Relaxed structures from a DFT study of these cases:
- C on O's site with added F near the interface of amorphous HfO2 on amorphous InGaZnO4
- C on O's site near the interface of amorphous HfO2 on amorphous InGaZnO4

They can include metastable forms and reference structures, such as a clean host or a free molecule. Learned potentials proposed many of the starting structures, and made any amorphous part.

A periodic cell (CFGa20Hf40In20O159Zn20, charge +5), relaxed in r2SCAN:
261
Lattice="11 0 0 0 11 0 0 0 26.3517" pbc="T T T"
O 7.916 1.213 0.124
O 6.042 8.547 0.115
In 1.687 9.511 0.257
O 4.407 5.764 0.44
O 5.266 0.212 0.5
O 3.413 8.45 0.63
Ga 0.786 4.462 0.713
O 10.307 5.678 0.822
Zn 5.242 2.135 0.965
In 9.646 2.156 0.966
O 0.192 8.036 1.25
Zn 6.964 7.577 1.512
O 7.156 5.511 1.649
O 7.662 9.868 1.564
In 4.914 9.698 1.84
In 1.937 1.188 1.957
O 0.691 2.922 1.975
O 1.781 5.525 1.977
In 3.543 6.792 1.984
In 9.704 9.558 1.963
O 0.802 10.375 1.98
Zn 7.283 0.665 2.158
O 3.664 2.393 2.188
Ga 8.988 5.579 2.167
O 8.671 7.466 2.428
O 6.42 2.408 2.57
O 9.202 3.759 2.615
Zn 6.133 4.268 2.692
Ga 0.67 6.931 2.67
O 5.269 7.81 2.703
O 9.223 0.967 2.794
Zn 2.963 4.049 2.79
O 3.336 10.697 2.787
O 2.119 7.886 3.306
O 5.927 10.88 3.543
Zn 4.519 1.274 3.638
O 4.625 5.045 3.588
Ga 1.902 9.767 3.587
O 10.436 6.006 3.708
Zn 8.245 2.528 3.833
In 0.077 3.899 3.809
O 10.236 9.226 4.018
O 1.288 0.665 4.159
In 5.763 6.888 4.449
O 1.999 4.114 4.477
In 10.243 0.322 4.636
In 8.987 7.572 4.605
O 7.522 5.786 4.733
Ga 6.81 10.225 4.986
O 10.153 2.586 5.131
O 7.086 8.444 5.065
O 7.107 2.866 5.311
O 3.905 2.022 5.418
O 2.554 9.617 5.366
O 8.338 0.168 5.541
In 3.705 4.392 5.583
O 4.139 6.58 5.726
Ga 7.229 4.53 6.033
In 2.211 0.674 6.055
Zn 5.624 2.025 6.222
Ga 3.156 8.097 6.177
O 6.042 0.007 6.534
O 0.129 10.601 6.485
O 9.672 7.595 6.671
Zn 0.335 8.718 6.691
Ga 10.525 3.054 6.869
O 5.554 4.592 6.89
O 1.715 7.448 7.097
O 4.696 8.591 7.121
Ga 7.856 0.761 7.233
O 0.142 4.764 7.167
O 8.564 4.591 7.3
O 1.014 1.948 7.455
Ga 9.784 5.975 7.514
Zn 5.436 6.834 7.453
O 3.05 4.259 7.592
O 9.29 1.959 7.806
Zn 1.75 5.683 7.843
Ga 4.892 10.243 7.754
O 3.202 0.019 7.872
O 6.617 2.003 7.992
O 7.217 6.808 8.308
In 10.715 0.389 8.351
O 8.504 10.532 8.562
Zn 2.226 2.754 8.673
Ga 4.655 4.38 8.691
In 8.04 8.535 8.818
In 7.878 3.376 8.922
O 0.808 9.526 8.904
O 4.544 6.237 9.119
O 10.351 6.564 9.26
Ga 2.516 10.117 9.371
O 5.6 10.664 9.419
Zn 5.425 1.56 9.478
O 3.962 2.778 9.543
O 6.247 4.314 9.775
O 2.076 5.763 9.812
O 3.729 8.803 9.873
Ga 0.171 8.148 9.96
O 9.443 3.839 10.11
In 6.356 6.346 10.346
O 10.472 0.819 10.367
Ga 3.28 7.068 10.379
O 9.47 8.756 10.424
O 1.41 2.912 10.544
O 6.684 8.444 10.589
O 2.481 0.305 10.719
Ga 9.775 5.536 10.702
Ga 5.19 9.52 10.835
In 8.718 10.835 10.782
O 7.496 1.688 10.88
O 1.56 7.901 11.143
Ga 1.739 4.625 11.156
O 8.24 6.178 11.431
O 5.391 1.643 11.549
In 10.464 2.689 11.459
In 3.23 2.099 11.594
O 4.569 6.71 11.797
Zn 0.935 0.212 11.876
C 6.627 1.701 11.858
O 0.05 4.878 11.894
O 3.214 4.171 12.15
In 8.781 8.182 12.466
O 4.822 9.819 12.605
O 10.982 9.796 12.648
O 8.132 10.167 12.574
Ga 0.984 8.324 12.868
O 10.573 1.435 13.04
O 7.024 1.727 13.047
Ga 4.432 5.261 12.954
O 10.604 7.105 13.002
Zn 7.613 5.339 13.18
O 2.379 1.109 13.27
O 5.981 4.412 13.402
Zn 5.734 8.384 13.467
O 7.271 7.297 13.632
Zn 3.35 10.36 13.831
Zn 9.61 10.71 13.877
O 1.018 3.782 14.004
O 2.42 8.416 13.977
O 9.134 4.575 14.053
Hf 10.946 5.437 14.098
Hf 0.934 1.938 14.596
F 9.341 8.768 14.595
O 4.105 5.612 14.792
Hf 6.577 1.321 14.993
O 4.919 8.362 15.233
O 8.229 0.275 15.336
O 4.803 2.385 15.397
Zn 8.256 7.225 15.371
O 0.11 0.085 15.492
O 1.406 6.217 15.46
Hf 3.185 7.321 15.457
Hf 5.61 4.313 15.557
O 10.146 2.509 15.7
O 7.309 2.999 15.728
O 2.83 10.697 15.668
O 9.879 6.086 15.901
O 5.476 10.929 15.922
O 7.108 5.639 16.004
O 2.136 2.294 16.239
Hf 8.944 4.184 16.183
Hf 9.546 0.874 16.692
Hf 3.912 1.126 16.811
O 7.65 8.373 16.809
Hf 1.262 9.981 16.849
Hf 5.859 9.135 16.867
O 2.447 8.202 17.13
O 10.774 8.367 17.151
Hf 0.439 6.461 17.286
O 10.858 4.327 17.399
O 5.234 4.457 17.489
Hf 1.698 3.435 17.822
O 5.068 7.486 17.806
O 8.269 4.648 18.023
O 10.679 10.747 18.015
O 5.607 1.509 18.081
O 2.527 10.888 18.144
Hf 6.69 6.082 18.183
O 9.261 2.124 18.266
Hf 9.118 8.855 18.267
O 8.192 10.671 18.332
O 2.014 5.423 18.409
O 3.348 2.467 18.506
O 5.189 9.946 18.644
O 0.828 2.247 19.074
O 8.049 7.314 19.135
Hf 3.584 8.609 19.101
Hf 5.182 3.311 19.216
O 10.532 6.222 19.195
Hf 9.839 3.932 19.265
Hf 9.715 0.677 19.711
O 1.643 8.025 19.684
Hf 6.247 0.425 19.808
O 5.848 5.345 19.79
Hf 2.502 0.996 19.938
O 9.944 8.942 20.077
O 6.829 2.566 20.175
Hf 1.363 6.02 20.329
O 4.536 1.379 20.501
O 8.632 4.914 20.516
O 4.284 7.661 20.633
O 2.999 10.06 20.583
O 0.523 0.259 20.691
O 0.414 4.292 20.728
O 8.117 0.219 20.848
O 9.627 2.431 20.789
O 4.138 3.932 20.843
Hf 9.23 6.819 20.9
Hf 0.728 9.243 21.156
O 5.969 10.082 21.503
O 2.24 2.195 21.571
Hf 4.698 5.8 21.633
Hf 7.591 3.644 21.73
O 0.157 7.136 21.717
O 7.885 7.96 21.847
Hf 0.338 2.545 21.95
O 2.542 6.052 21.948
O 6.549 5.307 22.321
Hf 4.18 9.375 22.31
Hf 4.15 2.491 22.407
Hf 7.888 9.896 22.414
O 2.091 8.788 22.627
O 10.086 9.655 22.612
O 8.991 5.789 22.847
O 3.982 0.367 22.891
O 6.212 2.558 22.901
O 5.066 7.535 23.08
O 8.813 3.012 23.235
O 4.17 4.437 23.244
O 0.522 1.027 23.487
Hf 1.56 7.03 23.452
O 0.48 3.641 23.573
Hf 7.288 6.85 23.564
O 8.527 0.252 24.042
O 7.254 8.904 24.129
O 3.3 2.289 24.382
Hf 9.692 4.591 24.372
Hf 10.401 10.549 24.412
O 4.007 9.416 24.499
O 6.143 0.464 24.599
Hf 7.383 2.124 24.576
O 0.125 6.164 24.625
O 2.97 6.457 24.725
Hf 4.157 0.384 24.912
O 5.914 6.03 24.881
O 0.627 8.771 24.934
Hf 1.214 2.178 25.042
Hf 3.955 4.444 25.206
O 8.527 6.532 25.244
Hf 4.601 7.571 25.253
O 8.183 3.798 25.518
O 5.564 3.219 25.766
Hf 7.293 10.164 25.816
O 10.689 3.387 25.919
Hf 10.19 7.413 25.892
O 9.314 9.376 25.946
O 10.882 0.84 26.008
O 2.206 3.84 26.049
O 2.431 0.539 26.165
Zn 6.789 4.932 26.195

A periodic cell (CFGa20Hf40In20O159Zn20, charge +5), relaxed in r2SCAN:
261
Lattice="11 0 0 0 11 0 0 0 26.3517" pbc="T T T"
O 7.904 1.199 0.125
O 6.019 8.556 0.113
In 1.663 9.514 0.259
O 5.237 0.229 0.537
O 4.366 5.791 0.453
Ga 0.762 4.466 0.735
O 3.384 8.455 0.667
O 10.288 5.692 0.839
Zn 5.224 2.148 0.998
In 9.627 2.157 0.971
O 0.17 8.05 1.255
Zn 6.94 7.596 1.517
O 7.135 5.529 1.644
O 7.645 9.865 1.569
In 4.868 9.711 1.859
In 1.921 1.196 1.984
O 0.675 2.929 1.992
O 1.754 5.533 1.993
In 3.527 6.793 2.027
In 9.689 9.587 1.96
O 0.778 10.388 1.985
Zn 7.252 0.67 2.148
O 3.658 2.389 2.227
Ga 8.961 5.591 2.177
O 8.649 7.481 2.432
O 6.439 2.448 2.569
O 9.194 3.779 2.625
Zn 6.09 4.299 2.686
Ga 0.645 6.941 2.675
O 5.258 7.833 2.726
O 9.202 0.969 2.778
Zn 2.939 4.05 2.792
O 3.299 10.687 2.848
O 2.095 7.887 3.329
O 5.899 10.897 3.536
O 4.587 5.094 3.578
Ga 1.828 9.77 3.601
Zn 4.473 1.26 3.694
O 10.409 6.037 3.734
Zn 8.206 2.548 3.812
In 0.055 3.922 3.832
O 10.242 9.244 4.024
O 1.261 0.69 4.169
O 1.986 4.119 4.473
In 5.75 6.909 4.471
In 10.213 0.364 4.639
In 8.96 7.612 4.585
O 7.503 5.81 4.732
Ga 6.771 10.26 4.994
O 10.159 2.587 5.136
O 7.069 8.475 5.115
O 7.145 2.855 5.346
O 3.883 2.031 5.445
O 2.357 9.589 5.417
O 8.312 0.173 5.514
In 3.663 4.396 5.603
O 4.147 6.586 5.777
Ga 7.222 4.541 6.032
In 2.164 0.72 6.075
Ga 3.099 8.091 6.158
Zn 5.594 2.151 6.303
O 6.017 0.081 6.527
O 0.063 10.67 6.512
O 9.632 7.668 6.714
Zn 0.417 8.812 6.65
O 5.518 4.456 6.848
Ga 10.538 3.06 6.878
O 0.193 4.786 6.974
O 1.665 7.423 7.079
O 4.606 8.689 7.069
Ga 7.839 0.827 7.19
O 8.552 4.678 7.287
Ga 9.876 5.958 7.426
O 1.008 1.979 7.512
Zn 5.352 6.971 7.475
O 3.034 4.262 7.615
Ga 4.874 10.319 7.742
O 9.276 1.979 7.767
O 3.174 0.069 7.859
Zn 1.742 5.677 7.879
O 6.646 2.043 8.046
O 7.11 6.925 8.265
In 10.684 0.429 8.395
In 8.347 8.465 8.394
O 8.47 10.52 8.464
Zn 2.225 2.776 8.744
Ga 4.673 4.39 8.681
O 0.835 9.555 8.9
In 7.947 3.432 8.955
O 4.518 6.253 9.096
O 10.418 6.61 9.146
Ga 2.54 10.159 9.372
O 5.483 10.668 9.445
Zn 5.452 1.581 9.542
O 3.988 2.813 9.574
O 9.815 3.9 9.672
O 6.295 4.387 9.73
O 2.063 5.738 9.837
Ga 0.21 8.171 9.945
O 3.673 8.792 9.936
In 6.365 6.44 10.28
O 9.459 8.722 10.27
O 10.293 0.805 10.385
Ga 3.26 7.04 10.411
Ga 9.826 5.506 10.536
O 1.366 2.942 10.614
O 2.416 0.379 10.68
O 6.722 8.48 10.725
In 8.546 10.69 10.681
O 7.212 1.384 10.823
Ga 5.177 9.485 10.86
Ga 1.685 4.656 11.235
O 1.484 7.821 11.217
O 8.284 6.126 11.3
In 10.328 2.716 11.385
In 3.176 2.148 11.623
O 5.247 1.678 11.725
Zn 0.889 0.281 11.836
F 8.406 3.436 11.786
O 4.575 6.701 11.777
C 6.489 1.525 11.904
O 10.998 5.04 11.912
O 3.19 4.217 12.187
In 8.673 8.061 12.245
O -0.001 9.845 12.634
O 4.845 9.823 12.637
O 8.23 10.05 12.588
Zn 7.722 4.958 12.911
Ga 0.941 8.361 12.925
O 7.014 1.466 13.041
O 10.626 1.504 13.01
Ga 4.466 5.272 12.953
O 2.385 1.12 13.285
O 10.461 7.291 13.272
O 5.993 4.396 13.42
Zn 5.838 8.448 13.513
O 7.333 7.29 13.623
Zn 9.642 10.865 13.706
Zn 3.358 10.402 13.795
O 1.005 3.837 14.007
O 2.414 8.444 14.003
Hf 10.928 5.494 14.124
O 9.132 4.647 14.169
Hf 0.952 1.979 14.585
O 4.141 5.605 14.803
Hf 6.665 1.24 15.021
O 8.356 0.192 15.236
Zn 8.19 6.983 15.3
O 5 8.343 15.277
O 0.212 0.028 15.411
O 4.87 2.313 15.382
Hf 3.24 7.331 15.438
Hf 5.627 4.249 15.541
O 1.435 6.229 15.462
O 10.188 2.464 15.729
O 7.356 2.946 15.707
O 2.96 10.702 15.662
O 9.888 6.084 15.994
O 5.605 10.89 16.035
O 7.101 5.545 16.075
O 2.168 2.28 16.245
Hf 8.98 4.117 16.217
Hf 9.671 0.734 16.667
O 7.774 8.262 16.703
Hf 3.979 1.113 16.828
Hf 1.392 9.991 16.81
Hf 5.995 9.073 16.905
O 2.554 8.18 17.148
O 10.881 8.401 17.053
Hf 0.491 6.463 17.281
O 10.858 4.306 17.476
O 5.228 4.393 17.495
Hf 1.721 3.432 17.822
O 5.164 7.449 17.843
O 0.023 10.904 17.983
O 8.269 4.516 18.06
O 8.501 10.471 18.073
O 5.622 1.474 18.154
Hf 6.687 5.991 18.198
Hf 9.223 8.608 18.234
O 2.737 10.824 18.161
O 9.271 1.961 18.258
O 2.005 5.421 18.435
O 3.36 2.453 18.517
O 5.352 9.868 18.723
O 0.863 2.291 19.116
Hf 3.647 8.62 19.11
O 10.515 6.477 19.154
O 8.021 7.244 19.177
Hf 5.175 3.291 19.251
Hf 9.812 3.706 19.261
Hf 9.789 0.458 19.667
O 1.701 8.03 19.707
O 5.852 5.285 19.82
Hf 6.176 0.413 19.893
Hf 2.505 0.986 19.931
O 10.028 9.208 19.97
O 6.811 2.551 20.242
Hf 1.312 6.033 20.322
O 8.663 4.801 20.516
O 4.508 1.387 20.561
O 3.037 10.052 20.614
O 8.073 0.075 20.694
O 0.614 0.263 20.722
O 0.313 4.32 20.709
O 4.306 7.651 20.659
O 9.667 2.236 20.776
O 4.115 3.933 20.868
Hf 9.2 6.691 20.927
Hf 0.779 9.248 21.144
O 2.238 2.212 21.571
Hf 4.651 5.801 21.642
O 5.95 10.099 21.608
O 0.106 7.167 21.699
Hf 7.519 3.675 21.769
O 7.926 7.938 21.845
Hf 0.33 2.498 21.93
O 2.491 6.051 21.939
O 6.505 5.341 22.334
Hf 4.108 2.501 22.442
Hf 4.162 9.38 22.363
Hf 7.902 9.878 22.389
O 10.087 9.68 22.587
O 2.084 8.779 22.655
O 8.939 5.742 22.85
O 3.941 0.376 22.936
O 6.168 2.567 22.948
O 5.043 7.547 23.127
O 8.778 3 23.219
O 4.128 4.453 23.268
O 0.523 1.018 23.489
Hf 1.528 7.026 23.46
O 0.44 3.615 23.569
Hf 7.254 6.866 23.589
O 8.51 0.255 24.016
O 7.263 8.906 24.119
O 3.275 2.302 24.417
Hf 9.678 4.559 24.365
Hf 10.386 10.548 24.399
O 3.971 9.425 24.55
O 6.121 0.456 24.63
Hf 7.371 2.101 24.577
O 0.081 6.159 24.614
O 2.929 6.465 24.734
Hf 4.135 0.395 24.949
O 5.889 6.031 24.906
O 0.603 8.765 24.936
Hf 1.187 2.187 25.048
Hf 3.931 4.449 25.231
O 8.499 6.537 25.248
Hf 4.563 7.566 25.287
O 8.17 3.777 25.518
O 5.534 3.235 25.802
Hf 7.28 10.154 25.818
O 10.67 3.396 25.934
Hf 10.164 7.411 25.896
O 9.298 9.379 25.944
O 10.853 0.845 25.996
O 2.179 3.848 26.068
O 2.405 0.546 26.196
Zn 6.785 4.921 26.195

A periodic cell (CFGa20Hf40In20O159Zn20, charge +1), relaxed in r2SCAN:
261
Lattice="11 0 0 0 11 0 0 0 26.3517" pbc="T T T"
O 7.891 1.086 0.073
O 6.08 8.441 0.092
In 1.758 9.345 0.237
O 5.222 0.113 0.469
O 4.4 5.736 0.458
Ga 0.866 4.391 0.721
O 3.473 8.305 0.677
In 9.553 2.212 0.907
O 10.378 5.624 0.886
Zn 5.282 2.043 0.996
O 0.268 7.987 1.117
O 7.627 9.815 1.548
O 7.223 5.483 1.636
Zn 7.029 7.548 1.561
In 4.888 9.605 1.833
In 9.726 9.641 1.847
O 0.787 10.326 1.846
In 1.9 1.088 1.91
O 0.763 2.888 1.98
O 1.866 5.418 1.973
Zn 7.304 0.63 2.103
O 3.691 2.189 2.169
In 3.65 6.66 2.21
O 8.844 7.51 2.247
Ga 9.011 5.546 2.261
O 6.641 2.451 2.39
Ga 0.683 6.815 2.485
O 9.309 0.862 2.605
O 9.234 3.69 2.663
O 5.403 7.775 2.741
Zn 2.975 3.826 2.816
Zn 6.198 4.267 2.759
O 3.247 10.489 2.812
O 2.018 7.866 3.147
O 4.555 4.922 3.419
O 5.867 10.89 3.428
O 10.489 5.964 3.634
Ga 1.675 9.664 3.569
Zn 4.26 0.994 3.699
In 0.138 3.883 3.805
Zn 8.16 2.485 3.869
O 10.373 9.341 3.903
O 1.29 0.659 4.074
O 7.716 5.993 4.361
O 2.057 4.006 4.52
In 9.155 7.663 4.458
In 10.241 0.422 4.559
In 5.835 7.195 4.683
O 3.734 6.867 4.928
Ga 6.849 10.379 4.863
O 7.315 8.652 4.966
O 6.834 3.231 5.128
O 8.186 0.685 5.162
O 10.242 2.611 5.158
O 3.82 1.759 5.404
O 2.152 9.48 5.43
In 3.714 4.827 5.466
Ga 7.332 4.863 5.756
In 2.087 0.678 6.077
Zn 5.508 2.148 6.095
Ga 3.067 8.04 6.13
O 5.734 5.666 6.245
O 6.054 0.068 6.419
O 10.009 7.571 6.365
O 0.053 10.795 6.436
Zn 0.467 8.853 6.637
O 4.794 8.527 6.754
Ga 10.678 3.034 6.912
Ga 7.837 0.922 7.038
O 0.219 4.766 7.099
O 8.461 4.944 7.189
O 1.847 7.44 7.349
Ga 9.927 6.075 7.368
O 3.359 4.455 7.451
O 1.048 1.944 7.645
Zn 5.735 7.033 7.647
Ga 4.925 10.155 7.566
O 9.215 2.127 7.683
O 3.222 10.845 7.719
O 6.56 2.157 7.808
O 8.59 10.472 7.864
Zn 1.799 5.582 7.969
In 10.458 0.388 8.378
In 7.823 3.591 8.727
O 7.302 7.403 8.651
O 0.733 9.612 8.794
Ga 4.287 4.545 9.084
O 4.59 6.459 9.121
O 10.492 6.546 9.107
Zn 5.373 1.546 9.245
Zn 2.07 2.291 9.218
Ga 2.475 10.102 9.26
O 5.617 10.567 9.267
In 7.801 9.278 9.365
O 3.934 2.746 9.575
O 6.169 4.497 9.593
O 9.52 3.894 9.793
Ga 0.112 8.182 9.801
O 2.464 5.382 9.915
O 3.692 8.859 9.863
O 2.444 0.535 10.39
O 10.389 0.927 10.376
In 6.379 6.496 10.413
Ga 3.264 7.067 10.376
Ga 9.747 5.562 10.499
O 9.539 8.687 10.537
O 1.54 7.801 10.868
Ga 5.067 9.593 10.877
O 6.352 1.718 10.963
O 1.463 2.963 10.96
O 6.601 8.565 11.075
In 8.418 0.293 11.318
O 8.222 6.061 11.415
In 10.42 2.831 11.471
Zn 0.894 0.333 11.58
Ga 1.807 4.742 11.616
In 3.478 2.08 11.796
O 10.86 4.974 11.839
O 4.595 6.752 11.804
C 5.657 1.6 12.011
F 8.418 2.829 12.126
O 3.473 4.098 12.199
In 8.71 8.103 12.392
O 4.588 9.829 12.618
Ga 1.279 7.978 12.749
O 0.994 9.829 12.735
Zn 7.822 4.675 12.856
O 1.879 6.146 12.919
O 10.731 1.357 12.976
Ga 4.463 5.346 13.011
O 8.713 10.099 13.018
O 6.287 1.217 13.063
O 10.533 7.442 13.318
O 2.477 1.186 13.373
O 6.048 4.467 13.447
Zn 5.677 8.468 13.461
O 7.281 7.479 13.707
Zn 2.945 10.28 13.74
Zn 10.4 10.437 13.729
O 0.989 3.786 13.898
O 9.239 4.731 14.112
Hf 0.13 5.596 14.07
O 2.459 8.353 14.205
Hf 0.981 1.974 14.503
O 4.185 5.55 14.873
Hf 6.521 1.216 15.063
Zn 8.189 7.045 15.308
O 5.008 8.264 15.317
O 4.816 2.345 15.507
Hf 5.671 4.256 15.537
Hf 3.25 7.231 15.543
O 0.117 10.988 15.482
O 8.069 0.172 15.638
O 10.152 2.477 15.645
O 7.371 2.972 15.567
O 1.491 6.065 15.671
O 2.774 10.666 15.713
O 9.898 6.124 15.987
O 5.394 10.85 15.994
Hf 8.999 4.176 16.107
O 7.119 5.583 16.09
O 2.115 2.27 16.245
Hf 9.57 0.858 16.616
O 7.78 8.379 16.7
Hf 3.86 1.054 16.811
Hf 5.942 9.078 16.881
Hf 1.287 9.898 16.869
O 2.541 8.178 17.223
O 10.825 8.314 17.165
Hf 0.427 6.397 17.348
O 10.859 4.246 17.411
O 5.294 4.356 17.52
Hf 1.698 3.378 17.84
O 5.184 7.411 17.866
O 8.302 4.522 18.014
O 10.568 10.647 17.994
O 5.605 1.416 18.117
Hf 6.705 5.944 18.219
O 2.461 10.848 18.183
O 9.236 1.991 18.278
Hf 9.111 8.789 18.253
O 3.334 2.383 18.53
O 2.034 5.323 18.495
O 8.039 10.491 18.555
O 5.161 9.86 18.668
O 0.804 2.204 19.103
O 8.078 7.222 19.101
Hf 3.621 8.515 19.116
Hf 5.178 3.199 19.222
Hf 9.828 3.827 19.249
O 10.54 6.112 19.248
Hf 9.676 0.574 19.716
O 1.649 7.918 19.717
Hf 6.277 0.306 19.808
O 5.855 5.228 19.843
Hf 2.518 0.908 19.959
O 9.956 8.828 20.086
O 6.83 2.463 20.179
Hf 1.37 5.92 20.377
O 4.528 1.283 20.522
O 8.622 4.823 20.516
O 3.005 9.96 20.588
O 0.509 0.17 20.677
O 4.289 7.55 20.67
O 9.605 2.346 20.798
O 0.392 4.211 20.781
O 4.127 3.832 20.865
Hf 9.241 6.728 20.902
O 8.125 0.193 20.951
Hf 0.734 9.15 21.152
O 5.978 9.963 21.503
O 2.237 2.105 21.586
Hf 7.587 3.54 21.718
Hf 4.698 5.688 21.659
O 0.157 7.055 21.753
O 7.873 7.851 21.836
Hf 0.332 2.45 21.925
O 2.546 5.961 21.993
O 6.554 5.194 22.346
Hf 4.191 9.25 22.326
Hf 4.153 2.383 22.416
Hf 7.904 9.795 22.418
O 2.104 8.702 22.625
O 10.085 9.568 22.611
O 3.981 0.237 22.887
O 6.202 2.45 22.89
O 9.001 5.712 22.853
O 5.104 7.427 23.111
O 8.767 2.952 23.269
O 4.179 4.332 23.271
O 0.537 0.932 23.464
Hf 1.552 6.966 23.486
O 0.455 3.54 23.564
Hf 7.276 6.746 23.567
O 8.527 0.163 24.023
O 7.304 8.789 24.132
O 3.306 2.162 24.369
Hf 9.694 4.501 24.383
Hf 10.406 10.481 24.409
O 3.982 9.289 24.529
O 6.132 0.344 24.565
Hf 7.352 2.02 24.584
O 0.111 6.08 24.64
O 2.967 6.367 24.726
Hf 4.137 0.269 24.91
O 5.915 5.887 24.899
O 0.617 8.682 24.895
Hf 1.214 2.103 25.024
Hf 4.017 4.374 25.24
O 8.514 6.352 25.26
Hf 4.606 7.443 25.338
O 8.264 3.621 25.628
O 5.603 3.108 25.752
Hf 7.275 10.07 25.805
O 10.751 3.371 25.922
Hf 10.16 7.329 25.902
O 9.314 9.308 25.936
O 10.821 0.839 25.956
O 2.264 3.731 26.038
O 2.391 0.418 26.115
Zn 6.891 4.86 26.211
